First-principles data

compound	symmetry	case	functional	remark	result	measured
AgBiS(010) slab	Pnma	8.8 Å thick	PBEsol	-	E_vac − EF 4.50 eV	-
MnBi2Te4	R-3m	nanosheet, 1L	r2SCAN+D3(BJ)	-	cleavage energy Ecl 0.31 J/m²	-
Hg2STe(11-20) slab	R3m	6.6 Å thick	PBE	-	electron affinity (EA) 4.39 eV	-
Al5InP3As3	P1	-	PET-OMAD-S (machine-learned potential)	-	K0 72 GPa	-
barium monosilicide(001) slab	Cmcm	10.2 Å thick	PBE	-	electronic density of states near the Fermi level (within about 0.2 eV) 0.745 states/eV per atom	-
W2Mo2S5Se3	Cm	-	PET-MAD-S 1.6+D3(BJ) (machine-learned potential)	-	ΔEf -0.91 eV per atom	-
CuAu-type NiPt(110) slab	-	9.6 Å thick	PBE	-	electronic density of states near the Fermi level (within about 0.2 eV) 1.573 states/eV per atom; spin polarization ratio near the Fermi energy -56.24 %; maximum spin magnetic moment on a single atom 0.815 Bohr magnetons	-
ZnCdSiGeO6	R3	-	MACE-MPA-0 (machine-learned potential)	-	ΘD (elastic) 616.2 K	-
ScAlCTe(11-20) slab	R3m	7.6 Å thick	PBEsol	-	IP 4.19 eV	-
In2PSb(11-20) slab	R3m	4.4 Å thick	PBE	-	electron affinity (EA) 3.33 eV	-
As4SeS5	-	sheet	HSE06@PBE	-	theoretical band gap 2.66 eV	-
WMoSe2Te2	Pmn2_1	nanosheet, number of layers: 3	r2SCAN+D3(BJ)	-	theoretical band gap 0.00 eV	-
hexagonal close-packed rhenium(0001) slab	-	11.1 Å thick	PBEsol	-	average nearest-neighbor distance 2.668 Å; height difference between the highest and lowest nuclei in the film 8.747 Å; shortest interatomic contact 2.647 Å	-
MgCdZnO3	P3m1	substitutional Fe impurity at the Zn site, substituted fraction x = 1/4	PBE	-	lattice parameter a 3.144 Å; cell length c 7.824 Å; ⟨d⟩ from the doped site to its 6 NNs 2.165 Å; ΔV_atom/V_atom 0.429 %	-
NaLi3C2O6	C2/m	-	r2SCAN+D3(BJ)	doubtful: it includes the strain energy of another functional's geometry	excess enthalpy over a mechanical mixture of C2/m Na2CO3 and C2/m Li2CO3 45.33 meV per atom	-
zirconium(IV) oxide(100) slab	Pca2_1	10.5 Å thick	LDA	-	electron affinity (EA) 4.19 eV	ZrO2 (phase not stated): electron affinity 2.5 eV
Mg2CdZnTe4	P3m1	neutral missing Zn atom, 32-atom simulation cell, with respect to the elemental phases	WC	doubtful: it includes the strain energy of another functional's geometry	energy of formation 2.20 eV	-
MgZnSe2	P63mc	(10-10) surface, 3.6 Å film	HSE06	-	theoretical minimum direct band gap 3.496 eV	-
infinite-layer CaCuO2	-	substitutional In impurity at the Cu site, substituted fraction x = 1/8	r2SCAN+SOC	doubtful: it includes the strain energy of another functional's geometry	ΔE_sub -0.37 eV	-
LaCo2Ge	R-3m	-	LDA	-	mean Fermi velocity ⟨vF⟩ 2.866 10⁵ m/s; Voigt–Reuss–Hill shear modulus 42.06 GPa; Hill Young's modulus EH 112.3 GPa; C11 223.0 GPa; C12 87.86 GPa; C13 67.60 GPa	-
GaAlB2N4	P3m1	substitutional O impurity at the N site (next to 1 B), substituted fraction x = 1/16	LDA	-	theoretical widest gap in the density of states around EF 1.974 eV; theoretical energy separation between the highest filled and lowest empty states 0.000 eV	-
zinc telluride	-	(10-10)-oriented film, around 7 angstroms thick, outermost tellurium swapped out for selenium	HSE06@PBE	-	IP 6.25 eV	-
monoclinic hafnium(IV) oxide(010) slab	P2_1/c	10.4 Å thick	SevenNet-l3i5 (machine-learned potential)	-	surface energy γ 2.20 J/m²	-
Ge5C	P-1	-	WC	-	electronic density of states near the Fermi level (within about 0.4 eV) 0.100 states/eV per atom	-
InAl2GaO6	R3	-	PBE	-	cell volume per atom 10.1 Å^3/atom	-
Hf2ZrSnO8	I-42m	-	SevenNet-l3i5 (machine-learned potential)	-	highest Gamma-point phonon wavenumber of the calculated cell 691.9 cm⁻¹	-
PdCu7	Pmmm	neutral missing Cu atom (site 1 of 4), palladium-rich, 32 atoms/cell	r2SCAN	doubtful: it includes the strain energy of another functional's geometry	energy of formation 0.97 eV	-
LiMgZnMn3O8	R3m	-	MACE-MPA-0 (machine-learned potential)	-	cell volume per atom 10.6 Å^3/atom	-
6H-zinc monosulfide(10-10) slab	P6_3mc	7.7 Å thick	PBEsol	-	electron affinity (EA) 4.14 eV	ZnS (cubic, F-43m): electron affinity 3.9 eV (298 K)
Zn3S2Se	R3	substitutional In impurity at the Zn site (site 2 of 4), substituted fraction x = 1/12	PBEsol	-	lattice parameter a 6.768 Å; cell length c 19.03 Å; ⟨d⟩ from the doped site to its 4 NNs 2.659 Å; ΔV_atom/V_atom 3.380 %	-
HfZrS4	C2/m	-	HSE06@PBE	-	theoretical minimum direct band gap 1.912 eV	-
TiSnSe4	P2/m	nanosheet, 1L	LDA	-	E_vac − EF 5.84 eV	-